ZnUO4 in Cmmm was studied in r²SCAN, where its modulus of rigidity equals 54 GPa and its modulus of elasticity equals 144 GPa. Within r²SCAN, monoclinic Gd$_{4}$Cr$_{4}$SiO$_{20}$ in C2/m, #12 is found to have a calculated density of 4.92 g/cm^3, a formation energy ΔE$_{cp}$ relative to the most competing phases of 16 meV atom⁻¹ and an E$_{coh}$ per atom of 5.84 eV atom⁻¹. monoclinic Li$_{12}$Ag$_{12}$Cu$_{10}$Se$_{3}$I$_{32}$ in P2, #3 was studied in r2SCAN+rVV10, where its average volume per atom equals 33 Å^3/atom. Na2BiSbSe4 in Imma was studied in r2SCAN+rVV10, where its K$_{0}$ equals 43 GPa. cubic AlP in Pm-3n, #223 was studied in r²SCAN, where its average volume per atom equals 25 Å^3/atom. Within r²SCAN, the (110) cubic Sr$_{5}$Cu$_{6}$O$_{8}$ surface in Im-3m, #229 (remark: perhaps lowered by a distortion) is found to have a surface energy of 0.8 J m-2. Within r²SCAN, Ru8BeGa23 in C2/m is found to have a modulus of rigidity of 60 GPa and a modulus of elasticity of 154 GPa. monoclinic SnNbO$_{4}$ in Cm, #8 was studied in derived from HSE06, and from the study of self-trapping (r2SCAN, with the carrier's self-interaction removed), with any spin-orbit correction, where its calculated conduction band minimum relative to the small hole polaron level, with any spin-orbit correction to E$_{g}$ equals 0.37 eV.